Simulation summary

Formula; Case; Functional; Remark; Result
amorphous In-Ga-Zn oxide (In:Ga:Zn = 10:1:1); O atom (bonded to 3 In and 1 Ga at 1.97 to 2.26 Å), defect-free, quenched sample 3; DFT (r2SCAN); "such values missed their lab check; a learned potential made the glass"; "¹⁷O C_Q 1.58 MHz; asymmetry parameter of the nuclear quadrupole interaction 0.89"
amorphous In-Ga-Zn oxide (In:Ga:Zn = 1:3:6); O atom (bonded to 1 In and 3 Zn at 1.95 to 2.07 Å), defect-free, quenched sample 1; r²SCAN with semicore states; "such values missed their lab check; a learned potential made the glass"; ¹⁷O C_Q -3.54 MHz
amorphous-phase Ga2O3; "Ga atom (neighbours O at 1.87, 1.91, 1.91 and 2.00 Å; H at 1.74 Å; nearest metal Ga at 2.86 Å; 1.74 Å from the defect) at an O vacancy holding one H (charge +1; as H on metal; the missing O was bonded to 3 Ga; nearest metals Ga at 1.8 Å, Ga at 1.9 Å, Ga at 2.4 Å, Ga at 3.3 Å and Ga at 3.6 Å)"; HSE06 ΔSCF on r²SCAN geometries; "not checked against measurements; a learned potential made the glass; without the cell's charged background, about 0.2 eV higher per unit of positive charge"; Ga 2p chemical shift in binding energy, referenced to the average of all Ga sites in the defect-free film 0.37 eV
C2H4 adsorbate on the Al3Sc(111) slab with mixed Al–Sc termination and a pre-existing N adlayer of 13.8 atoms/nm²; 1.16 nm² cell; rev-vdW-DF2; "this method missed its lab check on clean surfaces; the surface itself rearranges; the layer rearranges into a lower form than its reference; the layer is metastable"; "adsorption energy ΔE_ads (exothermic negative) -1.53 eV; adsorption energy difference from the bare surface (positive if weaker) -0.54 eV"